DFT results

Within HSE06, the (110) surface of Ba2GaSn6 [Fm-3m] (14.4 Å film) is found to have a density of states within about 0.2 eV of the Fermi level of 0.331 states/eV per atom.

Within r2SCAN, Mn3LiS4F2 [P-3m1] is found to have a density of states within about 0.4 eV of the Fermi level of 0.274 states/eV per atom, a spin polarisation near the Fermi level of 81.61 % and a largest spin moment on one atom of 4.168 μB.

a (0 0 1)-oriented Ge2Si surface [P2/m] (9.7 Å thick hydrogen-passivated film) was studied in HSE12s, where its computed smallest direct gap equals 1.609 eV.

Within LDA, a (10-10)-oriented ordered Ta0.5Nb0.5W2 surface [P-3m1] (11.7 Å thick film) is found to have a work function of 4.08 eV.

Within SevenNet-0 (machine-learned potential), Sr3LaPd4As4 [C2/m] is found to have a formation energy of -1.06 eV/atom.

Within vdW-DF3-opt2, a neutral missing C atom (v_C) in Si11C [P-4m2] (Si-rich limit, 48-atom supercell) (remark: doubtful: it includes the strain energy of another functional's geometry) is found to have a formation energy of 2.00 eV.

Within TM, Sn2Se3 [R-3c] is found to have a volume of 27.1 Å³/atom.

A neutral missing Si atom (v_Si) in orthorhombic NiTiSi (24-atom host supercell) was studied in r2SCAN, where its density of states within about 0.4 eV of the Fermi level equals 0.628 states/eV per atom.